When AgGaP2Se6 (β, trigonal) is measured, the band gap is 1.91 eV. At the HSE12 level, AgGaP2Se6 (P-31c, #163) shows a theoretical VBM–CBM gap of 1.82 eV. Experiment gives bulk AgF (phase not stated) a band gap of 2.8 eV (single crystal, indirect). At the HSE12 level, the AgF(10-10) surface (P63/mmc, #194) (5.3-Å-thick slab) (remark: doubtful: the cell's symmetry or starting geometry may have kept it from a lower structure) shows a theoretical VBM–CBM gap of 1.90 eV. According to HSE12, SrO3 (Aea2, #41) has a theoretical VBM–CBM gap of 5.15 eV. According to HSE06+D3(BJ), a 2D slab of ZrNb2Te6 (C2/m, #12) (layer number N = 1) has a theoretical VBM–CBM gap of 0.00 eV. According to HISS, the Ru2Co3(0 0 1) surface (Immm, #71) (12.6-Å-thick slab) has a theoretical VBM–CBM gap of 0.00 eV. At the DFT-HSE06 level, CsBeBr3 (Cmc21) shows a theoretical VBM–CBM gap of 5.71 eV. At the HISS level, the Sc3Rh2In3(10-10) surface (P-62m, #189) (6.4-Å-thick slab) shows a theoretical VBM–CBM gap of 0.00 eV. According to DFT-HSE06, MnAu2Sn6 (Immm, #71) has a theoretical VBM–CBM gap of 0.00 eV.